hexagonal Laves phase YOs2, scandium replacing yttrium, 8.33% Sc by LAK → average DOS within approximately ±0.4 eV of the Fermi level 0.846 states/eV per atom
Co3NiSi8 [Cmmm, no. 65], neutral interstitial cobalt, 24-atom cell by DFT (PBE) → average DOS within approximately ±0.4 eV of the Fermi level 0.279 states/eV per atom
CuAl3 [P4/mmm, no. 123], neutral antisite aluminum on the copper sublattice, 32-atom cell by optB86b-vdW (remark: doubtful) → average DOS within approximately ±0.4 eV of the Fermi level 0.347 states/eV per atom
Fe2Ni3Zn [P4/mmm, no. 123] by r2SCAN meta-GGA → average DOS within approximately ±0.4 eV of the Fermi level 0.548 states/eV per atom, spin polarisation near the Fermi level -45.94 %, largest on-site spin moment 2.934 μB
Pt2Pd2Te7S [P3m1], far pair by DFT (PBE) → average DOS within approximately ±0.4 eV of the Fermi level 0.456 states/eV per atom, energy change ΔE on forming the pair from isolated defects -0.097 eV
Mn3Fe3Ge2 [Amm2, no. 38], cobalt replacing manganese (site 1 of 2), 16.7% Co by DFT (PBE) → average DOS within approximately ±0.4 eV of the Fermi level 0.941 states/eV per atom, spin polarisation near the Fermi level 2.53 %, net magnetic moment of the simulation cell (spin only) 21.24 μB, largest on-site spin moment 2.027 μB
PtGe2 (platinum digermanide) [Pnnm, no. 58], neutral platinum monovacancy, 24-atom cell by revPBE → average DOS within approximately ±0.4 eV of the Fermi level 0.389 states/eV per atom
α-tungsten monoboride(110) surface, 6.6 Å film by r2SCAN+SOC → average DOS within approximately ±0.4 eV of the Fermi level 0.377 states/eV per atom